Simulation summary

Crystal & System & Functional & Remark & Reaction enthalpy at 298 K [eV] \\
\hline
reaction Ru(CH2CHCH2)2(cod)(g) + 5/3 chd(g) → Ru(s) + 5/3 cyclo[CH2CH2CH2CH2CHCH](g) + 14/3 CH2CCH2(g) & chd: 1,3-cyclohexadiene, cod: 1,5-cyclooctadiene & ωB97M(2) with measured sublimation enthalpies & the same calculation in ωB97M-V missed its lab check & 5.55 \\
reaction Rh(C2H4)2(acac)(g) + 8 N2O(g) → Rh(s) + 2 C2H4(g) + 5 CO2(g) + 7/2 H2(g) + 8 N2(g) & acac: acetylacetonate & CCSD(T) with measured sublimation enthalpies & - & -23.74 \\
reaction AlH3(N(CH3)3)(g) + MoO2I2(g) → Mo(s) + 1/2 AlI3(g) + 1/2 AlI(g) + HCN(g) + 2 CO(g) + 11/2 H2(g) & - & ωB97M(2) with measured sublimation enthalpies & the same calculation in ωB97M-V missed its lab check & 3.45 \\
the reaction Ir(C2H4)2(acac)(g) + AlH3(N(CH3)3)(g) → Ir(s) + AlH2(acac)(g) + N(CH3)3(g) + 2 C2H4(g) + 1/2 H2(g) & acac: acetylacetonate & ωB97M(2) with measured sublimation enthalpies & the same calculation in ωB97M-V missed its lab check & -0.91 \\